amorphous SiO2 slab bearing 4.1 OH per square nanometer of surface, band of the Si-O stretch of O bonded to Hf and Si (mixed with the Si-O stretch of OH bonded to Si; antisymmetric Hf-O stretch of O bonded to Hf and Si; the lower in wavenumber of 2 such; one mode per cell) at the reacting site after the step O-H* + O-HfCl3* → (O)2HfCl2* + HCl (earlier: HfCl4 binds at O-H and loses Cl as HCl), 1.5 nm² cell
functional: PBEsol
remark: not checked against measurements; one small patch, and a learned potential made the glass; the product may have lower forms; rough, from few k-points
I_IR per cell (in-plane, x + y): 770 km/mol